DFT results

Crystal  Symmetry  Case  Functional  Remark  Result
β-Ga2O3  C2/m  interstitial O, net spin 0 μB at charge 0 and 1 μB at charge -1, in a metastable form at charge 0  r2SCAN  one charge is never the lowest (negative U); such energies were too low in their lab check  vertical photoionization energy (electron release from charge -1) 2.78 eV
monoclinic ZrO2  P21/c  Zn on Zr's site, net spin 1 μB at charge -1 and 0 μB at charge -2  HSE06  one charge is never the lowest (negative U); the host also self-traps holes; such energies were too low in their lab check  vertical photoionization energy (hole release from charge -1) 2.53 eV
α-alumina  R-3c, rhombohedral  aluminum self-interstitial, net magnetization 0 μB (q = -1), 1 μB (q = -2), metastable geometry for q = -1  r2SCAN  a lower electronic state was found; such energies were too low in their lab check  vertical photoionization energy (electron release from charge -2) 2.19 eV; vertical emission energy if radiative (hole capture at charge -2) 4.96 eV
monoclinic hafnium oxide  P2_1/c, monoclinic  complex of tantalum substituting for hafnium and barium substituting for hafnium, N↑ − N↓ equivalent to 0 μB at q = -1 and 1 μB at q = -2  HSE06  such energies were too low in their lab check  vertical photoionization energy (electron release from charge -2) 1.67 eV